Calculated properties

When Al incorporated on the Hg sublattice (AlHg) (site 1 of 2) in Br₆Hg₃Se₂Zr in P2₁/c (16.7% Al) is calculated with DFT-r2SCAN, the total spin moment ms of the cell is 1 μB and the largest on-site spin moment is 0.634 μB.
When neutral interstitial Cs (Csᵢ) in CsFeMo₂O₈ in P-3 (36-atom cell) is calculated with DFT-PBEsol (remark: not the ground state), the total spin moment ms of the cell is 14 μB and the largest on-site spin moment is 3.728 μB.
When N incorporated on the O sublattice (NO) in pinchite (Cl₂Hg₅O₄) (1 in 16) is calculated with TM, the total spin moment ms of the cell is 1 μB and the largest on-site spin moment is 0.573 μB.
When Nb incorporated on the Se sublattice (NbSe) (site 1 of 2) in beta-O₂Se (1 in 8) is calculated with DFT-r2SCAN, the total spin moment ms of the cell is 1 μB and the largest on-site spin moment is 0.432 μB.
We ran DFT-PBEsol on Ca substituting for K in K2UF6 in P-62m (25% Ca) and found that its total spin moment ms of the cell is 5 μB and its largest on-site spin moment is 2.110 μB.
When Sb incorporated on the W sublattice (SbW) in CaO₄W in I4₁/a (12.5% Sb) is calculated with DFT-r2SCAN, the total spin moment ms of the cell is 1 μB and the largest on-site spin moment is 0.109 μB.
When Sn incorporated on the Sb sublattice (SnSb) in CrSbSe₃ in Pnma (1 in 8) is calculated with r2SCAN+rVV10, the total spin moment ms of the cell is 23 μB and the largest on-site spin moment is 3.033 μB.
We ran r2SCANh on a neutral N interstitial in YScN2 in R3m (48-atom cell) and found that its total spin moment ms of the cell is 1 μB and its largest on-site spin moment is 0.238 μB.
We ran optB86b-vdW+U on a neutral S vacancy defect (VS) in Cl₂Mn₂S in C2/m (30-atom cell) and found that its total spin moment ms of the cell is 0.000 μB and its largest on-site spin moment is 4.585 μB.
When Sn incorporated on the As sublattice (SnAs) in As₂Cu₃K₂Rb in R-3m (1 in 8) is calculated with r2SCAN+D3(BJ)-ATM, the total spin moment ms of the cell is 1 μB and the largest on-site spin moment is 0.157 μB.
When Pt incorporated on the Ta sublattice (PtTa) in baddeleyite-type NOTa (1 in 8) is calculated with N12, the total spin moment ms of the cell is 1 μB and the largest on-site spin moment is 0.457 μB.
When Mn incorporated on the Li sublattice (MnLi) in AsKLi₂ in Pmmn (1 in 32) is calculated with DFT-r2SCAN (remark: doubtful: the moment doesn't fit the electron count, so bands are partly filled on this k-mesh), the total spin moment ms of the cell is 4.248 μB and the largest on-site spin moment is 4.007 μB.
When a neutral Al vacancy defect (VAl) (site 1 of 2) in Al₄Ga₃N₇ in C2/m (42-atom cell) is calculated with DFT-PBEsol (remark: doubtful), the total spin moment ms of the cell is 0.465 μB and the largest on-site spin moment is 0.038 μB.
When Pb incorporated on the Na sublattice (PbNa) in F₆Fr₂NaRh in Fm-3m (1 in 4) is calculated with DFT-PBEsol, the total spin moment ms of the cell is 1 μB and the largest on-site spin moment is 0.227 μB.
When Si incorporated on the Al sublattice (SiAl) in AlH₅K₂ in P4/mmm (1 in 4) is calculated with r2SCAN+rVV10 (remark: doubtful), the total spin moment ms of the cell is 0.407 μB and the largest on-site spin moment is 0.011 μB.
We ran DFT-PBEsol on Sb substituting for Al in Fe3Al in Fm-3m (1 in 8) (remark: doubtful) and found that its total spin moment ms of the cell is 45.42 μB.
We ran DFT-PBEsol on N incorporated on the S sublattice (NS) (8-fold site) in HgRb₆S₄ in P6₃mc (1 in 16) and found that its total spin moment ms of the cell is 1 μB and its largest on-site spin moment is 0.737 μB.
When N incorporated on the O sublattice (NO) (next to 2 Mn and 1 W) in HfMn₂O₈W in Cmmm (1 in 16) is calculated with DFT-r2SCAN (remark: not the ground state), the total spin moment ms of the cell is 15 μB and the largest on-site spin moment is 3.617 μB.
When Ga incorporated on the Zn sublattice (GaZn) in BBr₂O₃RbZn₂ in R32 (1 in 8) is calculated with r2SCAN+D3(BJ)-ATM, the total spin moment ms of the cell is 1 μB.
We ran DFT-r2SCAN on Ta incorporated on the Ti sublattice (Ta_Ti) in MoO₆TiV₂ in R3 (1 in 4) (remark: doubtful) and found that its total spin moment ms of the cell is 9 μB and its largest on-site spin moment is 2.192 μB.
We ran DFT-PBEsol on a neutral H vacancy defect (VH) (site 2 of 3) in HO₄RbSe in P1 (42-atom cell) and found that its total spin moment ms of the cell is 1 μB and its largest on-site spin moment is 0.384 μB.
We ran DFT-r2SCAN on a neutral P vacancy defect (VP) (site 1 of 2) in ordered AlP₀.₆As₀.₄ in C2 (30-atom cell) and found that its total spin moment ms of the cell is 1 μB and its largest on-site spin moment is 0.080 μB.
We ran DFT-PBEsol on a neutral Cd vacancy defect (VCd) (site 1 of 4) in Cd₂SSe₂Zn in Pm (48-atom cell) (remark: doubtful) and found that its total spin moment ms of the cell is 0.261 μB and its largest on-site spin moment is 0.024 μB.
When a neutral Ru antisite on the La site (RuLa) in CoLa₂Ru₃ in R-3m (24-atom cell) is calculated with DFT-HSE06, the total spin moment ms of the cell is 7.913 μB and the largest on-site spin moment is 2.021 μB.